BaSrZn4AlSn3 [I212121] by hybrid DFT (HSE06) => mixing enthalpy with respect to P$\bar{4}$m2 Ba$_{2}$Zn$_{4}$AlSn$_{3}$ and P$\bar{4}$m2 Sr$_{2}$Zn$_{4}$AlSn$_{3}$ 2.702 meV per atom